| Crystal | Case | Functional | Remark | Result |
|---|---|---|---|---|
| P42/nmc tetragonal HfO2 containing 12.5% lanthanum and 6.25% molybdenum on the metal sites | no applied stress, one SQS realization with cell contents Hf26La4Mo2O64 | HSE06 on r2SCAN+rVV10 geometries | not checked against measurements; the tetragonal cell is distorted, and is tetragonal only on average | calculated band gap (counting any defect levels) 3.63 eV |
| Zn-doped antipolar orthorhombic Pbca Hf0.5Zr0.5O2 with 6.25% Zn on the cation sites and 3.12% charge-compensating O vacancies on the O sites | no applied stress, one SQS realization with cell contents Hf15Zr15Zn2O62 | r2SCAN+rVV10 | not checked against measurements | calculated band gap (counting any defect levels) 4.09 eV |
| rutile TiO2 with 2 Ga for Ti and 1 O vacancy in 8 formula units | lowest arrangement found, (001) film at +2% biaxial strain, space group P1 | HSE06 on r2SCAN+rVV10 geometries | not checked against measurements | calculated band gap 3.72 eV |
| polar orthorhombic (Pca21) HfO2 with Si on 6.25% of the cation sites | (001) film at +1% biaxial strain, one quasi-random Hf30Si2O64 cell, uniform polarization reversal with the polar and spacer layers swapping roles | HSE06 on r2SCAN+rVV10 geometries | the polar phase is strongly distorted | calculated band gap (at the transition state) 6.29 eV |
| Sn-alloyed SrTiO3 perovskite with 7 Sn on the Ti sublattice per 8 formula units | SQS, no configurational averaging, zero stress, space group: P-1 | HSE06 on r2SCAN+rVV10 geometries | not checked against measurements | calculated band gap 4.12 eV |
| Sr-doped m-HfO2 (P21/c), 3.12 cat% Sr, with 1.56% compensating O vacancies | coherent with the (111) plane of the polar phase at +1% biaxial strain, in its own most stable orientation, one SQS supercell (Hf31SrO63) | HSE06 on r2SCAN+rVV10 geometries | not checked against measurements | calculated band gap (counting any defect levels) 5.28 eV |
| P42/nmc tetragonal ZrO2 containing 3.12% yttrium and 3.12% niobium on the metal sites | no applied stress, one SQS realization with cell contents Zr30YNbO64 | LDA | not checked against measurements | calculated band gap (counting any defect levels) 3.42 eV |
| antipolar orthorhombic (Pbca) HfO2 with C on 3.12% of the cation sites | stress-free, one quasi-random Hf31CO64 cell | HSE06 on r2SCAN+rVV10 geometries | not checked against measurements | calculated band gap (counting any defect levels) 5.46 eV |
| P42/nmc tetragonal ZrO2 containing 3.12% lutetium and 3.12% tantalum on the metal sites | no applied stress, one SQS realization with cell contents Zr30LuTaO64 | HSE06 | not checked against measurements | calculated band gap (counting any defect levels) 5.61 eV |
| layered hexagonal AlN constrained to remain unbuckled with Sc/(total cations) = 50% and the dopants filling entire cation rows along the c direction | Al24Sc24N48 supercell, zero stress | HSE06 on r2SCAN+rVV10 geometries | this method missed its lab check | calculated band gap (counting any defect levels) 2.07 eV |
| zinc blende AlN co-doped with 4.17% Ca and 4.17% Zr on the cation sites | no applied stress, one SQS realization with cell contents Al44Ca2Zr2N48 | GGA-PBEsol | the same calculation in HSE06 missed its lab check | calculated band gap (counting any defect levels) 1.96 eV |
| Sr3Ti2O7 in the Ruddlesden-Popper structure with 1 substitutional Ca on the Sr sublattice per 2-formula-unit cell | P1, zero stress | LDA | not checked against measurements | calculated band gap 2.01 eV |